## wurtzite AlN (space group P63mc), Li on Al's site next to interstitial H, charge 0, spin 1/2, about Cs symmetry
DD-PBE0 on HSE06 geometries results
net unpaired spin on all aluminum atoms combined: 0.00 electrons
net unpaired spin on all hydrogen atoms combined: 0.00 electrons
net unpaired spin on all lithium atoms combined: 0.04 electrons
net unpaired spin on all nitrogen atoms combined: 0.96 electrons

## α-Al$_{2}$O$_{3}$ (space group R-3c), platinum in an interstitial position (Pt$_{i}$), q = +1, S = 1/2, approximately C1 symmetry
PBEsol on HSE06 geometries results
net unpaired spin on all aluminum atoms combined: 0.00 electrons
net unpaired spin on all oxygen atoms combined: 0.40 electrons
net unpaired spin on all platinum atoms combined: 0.60 electrons